compound  system  theory  remark  longest C–N bond in the adsorbed species [Å]  d(Ni–N) in the adsorbate [Å]
Ni(dmap)2 adsorbed on Al-terminated NiAl(100)  dmap: 1-dimethylamino-2-propoxide  rev-vdW-DF2  a bond is so stretched that an adsorbate may be little more than its pieces  1.50  2.05